Calculated properties

Ruddlesden–Popper Nb₂SrLi₂O₇ (space group I4/mmm), uniaxial strain ∥ [001]: +1.5%
functional: SevenNet-l3i5 (machine-learned potential)
energy difference ΔE with respect to the unstrained lattice: 0.645 meV per atom
σ (uniaxial, tension positive): 1.123 GPa

V₃Ta₂CN₄ (space group P3m1), -2.4% equibiaxial strain in (10-10)
functional: PET-OMat-S (machine-learned potential)
energy difference ΔE with respect to the unstrained lattice: 27.93 meV per atom
mean biaxial stress (tension positive): -20.18 GPa

HfSi₄C₅ (space group I-4)
functional: GFN1-xTB (tight binding)
second-order elastic constant C33: 261.0 GPa
second-order elastic constant C44: 115.8 GPa
VRH Poisson's ratio: 0.288
aggregate compressional wave velocity VP: 7.841 km/s
transverse elastic wave velocity in the polycrystal: 4.276 km/s
Debye characteristic temperature from elastic data: 618.0 K

HgAu₃MnBe₃ (space group R3), +3% equibiaxial strain in (0001)
functional: PBEsol
unit cell dimension a: 7.294 Å
c: 7.516 Å
crystallographic density Dx: 12.57 g/cm^3
average nearest-neighbor distance ⟨dNN⟩: 2.451 Å
shortest center-to-vertex distance in the Be coordination polyhedron: 2.371 Å
longest center-to-vertex distance in the Be coordination polyhedron: 2.840 Å